{"compound": "cubic MgHfPd2", "space_group": "Fm-3m, No. 225", "method": "GGA-PBEsol", "B0 [GPa]": 144}
{"compound": "orthorhombic Y3TiN4", "space_group": "Cmmm, No. 65", "method": "PET-OMat-S (machine-learned potential)", "B0 [GPa]": 172}